Computed values

Q: What does r²SCAN+D4 give for PNS [P32]?
A: The mean atomic volume is 16.1 Å3/atom.

Q: What does r²SCAN give for OsP4 (osmium tetraphosphide) [C2221]?
A: The lattice constant a is 5.128 Å, the lattice parameter b is 10.66 Å, the c-axis lattice parameter is 5.718 Å, the ρ is 6.672 g/cc and the mean nearest-neighbour distance is 2.211 Å.
In experiments on OsP4 (r (CdP4 type), P21/c), the density is 6.78 g/cm³ (298 K, X-ray density).

Task: estimate the PBEsol result for TaW [Cmmm].
Answer: electronic density of states near the Fermi level (within about 0.2 eV) 0.728 states/eV per atom, average Fermi velocity 6.593 10⁵ m/s, VRH shear modulus G 81.61 GPa, polycrystalline Young's modulus (Hill) 221.9 GPa, Poisson's ratio (Voigt–Reuss–Hill average) 0.360 and polycrystalline longitudinal sound velocity 4.506 km s⁻¹

Q: What does PBEsol give for Zn2Cd2SeTe3 [Amm2]?
A: The effective mass of electrons is 0.06 mₑ.

Q: What does HSE06 give for SiS2 (silicon(IV) sulfide) [Pna21] ((001) plane strained biaxially by +1.5%)?
A: The lowest ω_opt(Γ) (< 0 if imaginary) is 87.48 cm⁻¹.

Task: estimate the r²SCAN result for RbScO2 [I-42d] (under an applied pressure of 3 GPa).
Answer: computed electronic band gap 4.46 eV

Task: estimate the HSE06+D3 result for MgTe (magnesium telluride) [R-3m] (+1% axial strain in the [11-20] direction).
Answer: lowest ω_opt(Γ) (< 0 if imaginary) 61.13 cm⁻¹

Q: What does r²SCAN give for TaAsO5 [P4/nmm]?
A: The mean atomic volume is 12.8 Å3/atom.

Task: estimate the PBEsol result for TiVN [P4/nmm].
Answer: electrical resistivity at 300 K 15.0 μΩ·cm

Q: What does r²SCAN+D3(BJ) give for LiBiOSe [P4/nmm] (-2.25% biaxial strain parallel to (001), zero out-of-plane strain) (remark: without LO-TO splitting)?
A: The highest phonon wavenumber at q = 0 (without LO–TO splitting) is 509 cm⁻¹.

Task: estimate the HSE06 result for Hf2TiSiO8 [I-4m2] (under an applied pressure of 9 GPa).
Answer: computed direct gap Eg,dir 5.675 eV

Task: estimate the r²SCAN result for CaNiCuSi [P63mc].
Answer: electrical resistivity at 300 K 8.8 μΩ·cm